When the (110) orthorhombic Ni<sub>3</sub>InN surface [Cmcm] (spin-unpolarized) is calculated with DFT-r2SCAN, the surface energy is 1.00 J/m².

We ran DFT-r2SCAN on the (001) surface of MgSc4(SH)2S6 [Imm2] and found that its surface energy is 0.51 J/m².

We ran DFT-r2SCAN on the (112) surface of Nd2Ni2Sn [Immm] (no spin) and found that its surface energy is 1.00 J/m².

When the (201) tetragonal Zn<sub>2</sub>PdO<sub>3</sub> surface [P4<sub>2</sub>/mmc] is calculated with DFT-r2SCAN, the surface energy is 1.35 J/m².